We ran HSE on the silicon interstitial in tellurium-I and found that its nearest-neighbour Si–Te distance, charge state +2 is 2.53 Å, its nearest-neighbour Si–Te distance, charge state +1 is 2.45 Å, its nearest-neighbour Si–Te distance, charge state 0 is 2.49 Å and its nearest-neighbour Si–Te distance, charge state -2 is 2.41 Å.
When Si on Mo's site in 2H-MoTe2 (space group P63/mmc) is calculated with r²SCAN+rVV10 (remark: this charge state isn't settled), the nearest-neighbour Si–Te distance, charge state +1 is 2.61 Å and the displacement of Si from the lattice site in charge state +1 is 1.16 Å.